{"formula": "Zr₅CN₄", "sg": "Immm", "case": "(010) facet, film 4.6 angstroms in thickness", "xc": "DFT-HSE06", "remark": "doubtful: it includes the strain energy of another functional's geometry", "specific surface energy [J/m²]": 1.68}
{"formula": "YTi₂Ru₃", "sg": "P4/mmm", "case": "(110) facet, film 4.4 angstroms in thickness", "xc": "DFT-r2SCAN", "specific surface energy [J/m²]": 2.05}